DFT results

When trigonal K₃I₂Br (P-3m1) is calculated with r2SCAN+rVV10, the average volume per atom is 40.2 Å³ per atom.

When monoclinic InSnF₃ (P2₁/m) is calculated with r2SCAN+rVV10, the average volume per atom is 18.3 Å³ per atom.

We ran r2SCAN on cubic MgB₁₂ (magnesium dodecaboride) (Fm-3m) and found that its average volume per atom is 7.9 Å³ per atom.

When orthorhombic Mg₂VRh₃ (Cmmm) is calculated with r2SCAN, the average volume per atom is 14.3 Å³ per atom.